Task: estimate the r2SCAN result for Zn substituting for Mg in Rb3MgH5 [I4/mcm] (1 in 4).
Answer: substitution energy -0.08 eV

Task: estimate the r2SCAN result for Cd substituting for Au in Au₃Co₂Ti₃ [P-62m, #189] (1 out of 9).
Answer: substitution energy 0.61 eV

Task: estimate the SevenNet-0 (machine-learned potential) result for Sn substituting for Hf (site 2 of 3) in Hf3ZrS7Se [P3m1] (1 in 12) (remark: doubtful: it includes the strain energy of another functional's geometry).
Answer: substitution energy 3.26 eV

Task: estimate the PBEsol result for I substituting for Te (4-fold site) in InK₆Te₄Cl [P6₃mc, #186] (1 out of 8).
Answer: substitution energy 0.07 eV

Q: What does HSE06 give for Ga substituting for Sn (11-fold site) in Sn₅Sr₃ [Cmcm, #63] (1 out of 20) (remark: doubtful: it includes the strain energy of another functional's geometry)?
A: The substitution energy is 0.10 eV.

Task: estimate the PBEsol result for C substituting for Zn in wurtzite ZnSe (1 out of 18).
Answer: substitution energy 6.06 eV

Task: estimate the HSE06 result for Hg substituting for Al (site 4 of 5) in Al₅InAs₄Sb₂ [P3m1, #156] (1 out of 20) (remark: doubtful: it includes the strain energy of another functional's geometry).
Answer: substitution energy 1.15 eV

Q: What does HSE06 give for Pt substituting for Co in UCo [I213] (1 in 16) (remark: doubtful: it includes the strain energy of another functional's geometry)?
A: The substitution energy is -0.74 eV.

Task: estimate the PBEsol result for Al substituting for Ga (site 2 of 3) in Ga₆Fe₆Sc [C2/m, #12] (1 out of 12) (remark: doubtful: it relaxed to a cell whose proportions differ from the given one's by over 8%).
Answer: substitution energy -0.19 eV

Task: estimate the r2SCAN result for Mg substituting for Ti (site 2 of 2) in V₃TaTi₄C₄ [R3m, #160] (1 out of 8).
Answer: substitution energy 1.82 eV

Q: What does HSE06 give for Pt substituting for Ni (site 2 of 2) in alpha-MoNiO₄ [C2/m, #12] (1 out of 4) (remark: doubtful: it includes the strain energy of another functional's geometry)?
A: The substitution energy is 4.00 eV.

Task: estimate the HSE06 result for Cu substituting for Zn in InZnRbAs₂ [C2/m, #12] (1 out of 6) (remark: doubtful).
Answer: substitution energy 0.97 eV

Q: What does r2SCAN give for Ga substituting for Cd (site 2 of 2) in Zn₃Cd₂MgSe₆ [Cm, #8] (1 out of 6) (remark: doubtful)?
A: The substitution energy is 1.19 eV.

Task: estimate the r2SCAN+D3(BJ) result for Y substituting for Sn in SnCa₂O₄ [Pbam, #55] (1 out of 4) (remark: doubtful: it includes the strain energy of another functional's geometry).
Answer: substitution energy -2.14 eV

Task: estimate the r2SCAN+SOC result for Al substituting for In (site 3 of 3) in In₆Ni [P4/mmm, #123] (1 out of 24) (remark: doubtful: it includes the strain energy of another functional's geometry).
Answer: substitution energy 0.02 eV

Q: What does r2SCAN give for Y substituting for W in D019 WCo3 [P63/mmc] (1 in 6) (remark: doubtful: it includes the strain energy of another functional's geometry)?
A: The substitution energy is 0.83 eV.

Q: What does rev-vdW-DF2 give for As substituting for Ti in rock-salt TiC (1 out of 16) (remark: doubtful: it includes the strain energy of another functional's geometry)?
A: The substitution energy is 7.12 eV.

Q: What does SevenNet-0 (machine-learned potential) give for Co substituting for Ag in BaScAgS2Se [Cmcm] (1 in 6)?
A: The substitution energy is -0.10 eV.

Task: estimate the SevenNet-0 (machine-learned potential) result for Pb substituting for Sn in SnRhZr [P-62c, #190] (1 out of 12).
Answer: substitution energy 0.96 eV

Task: estimate the PBEsol result for Fe substituting for Cu (site 1 of 2) in Cu₃AsS₄ [I-42m, #121] (1 out of 12).
Answer: substitution energy 0.06 eV

Q: What does SevenNet-0 (machine-learned potential) give for Lu substituting for Y in Ga₂ZnY [P4/mmm, #123] (1 out of 8)?
A: The substitution energy is 0.13 eV.

Task: estimate the r2SCAN result for Ni substituting for Pt in PtZn7 [Fm-3m] (1 in 4).
Answer: substitution energy 0.88 eV

Q: What does r2SCAN+D3(BJ) give for Mo substituting for Ta (site 1 of 2) in 6R-TaS2 [R3m] (1 in 8)?
A: The substitution energy is 1.54 eV.

Q: What does vdW-DF give for Ge substituting for C (site 1 of 2) in ZnSrC₂N₄ [P2₁/m, #11] (1 out of 8) (remark: doubtful: it includes the strain energy of another functional's geometry)?
A: The substitution energy is 2.96 eV.